{"formula": "V2Ti2HfN5", "sg": "I4/mmm", "case": "(110) face, thickness t = 8.5 Å", "xc": "LDA", "remark": "doubtful: it includes the strain energy of another functional's geometry", "γ_surf [J m⁻²]": 1.7}